Simulation summary

transition-state theory on r2SCAN+rVV10 gives HfCl4 adsorbed on a full inhibitor layer of butylamine (bound by BuNH2 → C4H10N* + ½ H2; 2.5 per nm²), less one molecule per cell, on Ru(0001) (clean surface) (1.57 nm² supercell, gas pressure 10 Pa) (remark: not checked against measurements; with estimated vibrations) a base-10 logarithm of the equilibrium fractional coverage of the intact adsorbate at 250 °C, without reactions of 0.0.

transition-state theory on r2SCAN+rVV10 gives AlCl3 adsorbed on a full inhibitor layer of (dimethylamino)trimethylsilane (bound by SiMe3(NMe2) + H* → SiC3H9* + C2H7N; 2.8 per nm²) on amorphous SiO2 with 4.1 OH per nm² (1.45 nm² cell, gas at 10 Pa) (remark: not checked against measurements; one patch of a glass that a learned potential made; the slab has a lower form; with estimated vibrations) a base-10 logarithm of the equilibrium fractional coverage of the intact adsorbate at 250 °C, without reactions of -5.4.

transition-state theory on optB88-vdW//r2SCAN+rVV10 predicts that bis(acetylacetonato)dicarbonylruthenium adsorbed on native oxide of tungsten, modeled as amorphous WO3 with 4.1 OH per nm² (1.46 nm² supercell, gas pressure 10 Pa) (remark: not checked against measurements; one patch of a glass that a learned potential made) has a base-10 logarithm of the equilibrium fractional coverage of the intact adsorbate at 250 °C, without reactions of -2.8.

transition-state theory on rev-vdW-DF2//r2SCAN+rVV10 gives MoO2Cl2 adsorbed on a full inhibitor layer of pyridine (bound by pyridine → C5H4N* + ½ H2; 4.7 per nm²) on W(110) (clean surface) (1.48 nm² supercell, gas pressure 10 Pa) (remark: not checked against measurements; it binds more strongly between the inhibitors; the adsorbed precursor is ionized, so this holds only at about one per cell; with estimated vibrations) a base-10 logarithm of the equilibrium fractional coverage of the intact adsorbate at 400 °C, without reactions of -7.2.

transition-state theory on ωB97M-V//r2SCAN+rVV10 gives tricarbonyl(trimethylenemethane)ruthenium adsorbed on a full inhibitor layer of benzenethiol (bound by PhSH + NH2* → C6H5S* + NH3; 3.4 per nm²), less one molecule per cell, on amorphous Si3N4 with 4.3×10¹⁴ cm⁻² NH2 and 4.3×10¹⁴ cm⁻² NH (1.16 nm² supercell, gas pressure 10 Pa) (remark: not checked against measurements; one patch of a glass that a learned potential made; the slab has a lower form; with estimated vibrations) a base-10 logarithm of the equilibrium fractional coverage of the intact adsorbate at 250 °C, without reactions of -8.6.

transition-state theory on ωB97M-V//r2SCAN+rVV10 predicts that aniline adsorbed on non-crystalline Al2O3 with an areal fluorine density of 7.2 atoms nm⁻² (1.11 nm² supercell, gas pressure 10 Pa) (remark: not checked against measurements; includes a rearrangement of the surface; one patch of a glass that a learned potential made; the slab has a lower form) has a base-10 logarithm of the equilibrium fractional coverage of the intact adsorbate at 250 °C, without reactions of 0.0.

transition-state theory on rev-vdW-DF2//r2SCAN+rVV10 gives TiCl4 adsorbed on a full inhibitor layer of aniline (bound by aniline + OH* → C6H6N* + H2O; 2.7 per nm²) on OH-terminated amorphous TiO2 (4.1 OH nm⁻²) (1.46 nm² supercell, gas pressure 10 Pa) (remark: not checked against measurements; one patch of a glass that a learned potential made; with estimated vibrations) a base-10 logarithm of the equilibrium fractional coverage of the intact adsorbate at 250 °C, without reactions of 0.0.

transition-state theory on optB88-vdW//r2SCAN+rVV10 predicts that bis(ethylcyclopentadienyl)ruthenium adsorbed on a full inhibitor layer of acetic acid (bound by AcOH → C2H3O2* + ½ H2; 5.6 per nm²), less one molecule per cell, on bare TiN(100) (1.78 nm² cell, gas at 10 Pa) (remark: not checked against measurements; its electronic state is in doubt; with estimated vibrations) has a base-10 logarithm of the equilibrium fractional coverage of the intact adsorbate at 250 °C, without reactions of -1.0.